Calculated properties

When a near-interface In vacancy at Al2O3 on cation-terminated In0.5Ga0.5As(001) (9.3 Å into the In0.5Ga0.5As from interface 2, the lower cation-terminated (001) face of In0.5Ga0.5As against Al2O3, at a site bonded to 4 As) is calculated with DFT-HSE06 (remark: one site in one model; a metastable level; this method missed its lab check), the transition level above valence band of In0.5Ga0.5As (-1/-2) is 0.36 eV, the transition level below conduction band of In0.5Ga0.5As (-1/-2) is 0.16 eV, the transition level above valence band of amorphous Al2O3 (-1/-2) is 2.23 eV and the transition level below conduction band of amorphous Al2O3 (-1/-2) is 3.21 eV.